HSE06 on r²SCAN geometries gives an O atom (neighbours Ga at 1.93 Å (which has 5 O), Ga at 2.09 Å (5 O), In at 2.14 Å (5 O); H at 1.77 Å; 1.78 Å from the defect) at an O vacancy holding one H (charge 0; as H on metal; the missing O was bonded to 1 In, 1 Ga and 1 Zn; nearest metals Ga at 1.6 Å, In at 1.8 Å, Ga at 2.6 Å, Ga at 3.5 Å and Ga at 3.6 Å) in InGaZnO4 in the amorphous phase (remark: not checked against measurements; a learned potential made the glass; the structure isn't a minimum in HSE06; this form is never the stable one in HSE06) a ¹⁷O a_iso of -31.7 MHz, a principal value of A(¹⁷O) with the smallest magnitude of -22.2 MHz, a principal value of A(¹⁷O) with the second-largest magnitude of -22.4 MHz and a largest-magnitude ¹⁷O A-tensor principal component of -50.4 MHz.
r2SCAN gives an O atom (neighbours Ga at 1.87 Å (which has 4 O), Ga at 1.92 Å (4 O), Ga at 2.07 Å (5 O); 2.29 Å from the defect) at an O vacancy (charge +1; the missing O was bonded to 3 Ga; nearest metals Ga at 1.7 Å, Ga at 2.0 Å, Ga at 2.3 Å, Ga at 3.1 Å and Ga at 3.2 Å) in Ga2O3 in the amorphous phase (remark: not checked against measurements; a learned potential made the glass; this form is never the stable one in HSE06) a ¹⁷O a_iso of -70.3 MHz, a principal value of A(¹⁷O) with the smallest magnitude of -63.3 MHz, a principal value of A(¹⁷O) with the second-largest magnitude of -63.5 MHz and a largest-magnitude ¹⁷O A-tensor principal component of -84.2 MHz.
r2SCAN predicts that an O atom (neighbours Zn at 1.94 Å (which has 3 O), Zn at 1.95 Å (4 O), In at 2.07 Å (6 O), Zn at 2.17 Å (5 O); 3.28 Å from the defect) at an O vacancy (charge +1; the missing O was bonded to 4 Zn; nearest metals Zn at 1.8 Å, Zn at 1.9 Å, Zn at 2.0 Å, Zn at 3.0 Å and Zn at 3.3 Å) in amorphous In-Ga-Zn oxide (In:Ga:Zn = 1:1:4) (remark: not checked against measurements; a learned potential made the glass; it may ionize in a larger cell; this form is never the stable one in HSE06) has a ¹⁷O a_iso of -49.7 MHz, a principal value of A(¹⁷O) with the smallest magnitude of -44.2 MHz, a principal value of A(¹⁷O) with the second-largest magnitude of -44.5 MHz and a largest-magnitude ¹⁷O A-tensor principal component of -60.4 MHz.
r2SCAN predicts that an O atom (neighbours Ga at 1.86 Å (which has 4 O), Ga at 1.91 Å (3 O), Zn at 1.92 Å (4 O); 3.08 Å from the defect) at an O vacancy holding one H (charge 0; as H on metal; the missing O was bonded to 1 Ga and 3 Zn; nearest metals Ga at 1.8 Å, Zn at 1.9 Å, Zn at 2.4 Å, Zn at 2.7 Å and Ga at 2.9 Å) in amorphous In-Ga-Zn-O (In:Ga:Zn = 1:3:6) (remark: not checked against measurements; a learned potential made the glass; it may ionize in a larger cell; this form is never the stable one in HSE06) has a ¹⁷O a_iso of -119 MHz, a principal value of A(¹⁷O) with the smallest magnitude of -105 MHz, a principal value of A(¹⁷O) with the second-largest magnitude of -106 MHz and a largest-magnitude ¹⁷O A-tensor principal component of -145 MHz.